Computed values

| compound | symmetry | case | theory | result | lab value |
|---|---|---|---|---|---|
| CdNi2Ga | P4/mmm, #123 | - | WC | density of states within about 0.2 eV of the Fermi energy 0.542 states/eV per atom; average Fermi velocity 5.294 10⁵ m/s | - |
| CaMg2S3 | P-3m1, #164 | - | OFR2 | formation energy from the elements -1.8 eV per atom | - |
| AgCu2AsO4 | I-42m, #121 | - | r2SCAN | formation energy from the elements -0.7 eV per atom | - |
| hexagonal VB2 | - | - | SCAN | calculated VBM–CBM gap 0.0 eV | band gap 0 eV (a metal, no gap) |
| AsOF | P-1, #2 | - | HSE06+D3 | calculated lowest direct band-gap energy E_dir 5.106 eV | - |
| Hf2RhGa | P4/mmm, #123 | - | HISS | density of states within about 0.2 eV of the Fermi energy 0.629 states/eV per atom; average Fermi velocity 4.956 10⁵ m/s | - |
| ZnMoF6 | R-3, #148 | - | HSE06 | cell volume per atom 14 A^3/atom | - |
| AgAlO2 | P63/mmc, #194 | +3% strain applied along the [0001] axis | HISS | calculated VBM–CBM gap 3.3 eV | unstrained AgAlO2 (orthorhombic β, Pna21): band gap 2.95 eV |